First-principles data

r²SCAN+rVV10 gives ferrous thiocyanate (C2/m) a density of 2.49 g/cm³, an energy above competing phases of 365 meV/atom and a cohesive energy of 5.05 eV/atom.

DFT-r2SCAN predicts that CaCu2Si2 (I4/mmm) has a density of 4.62 g/cm³, an energy above competing phases of -35 meV/atom, a cohesive energy of 4.27 eV/atom and a states at Fermi level of 0.29 per eV per atom.